Simulation summary

Formula & Symmetry & Functional & Energy of mixing from Fe2AgAl3 and Mn2AgAl3 in the P4/mmm structure [meV/atom] & Poisson's ratio (Hill average) & Longitudinal speed of sound in a polycrystal [km/s] & Transverse speed of sound in a polycrystal [km/s] & Elastic Debye temperature [K] \\
\hline
Mn3FeAg2Al6 & I4mm & GGA-PBEsol & 9.829 & 0.312 & 5.815 & 3.038 & 424.8 \\